First-principles data

Task: estimate the derived from diffusion Monte Carlo on cohesion (with LDA's fixed nodes) and from the RPA on formation and cohesion (on r2SCAN's orbitals) result for AsTeSe2 (No. 1).
Answer: shortfall of the RPA's cohesive energy 0.12 eV per atom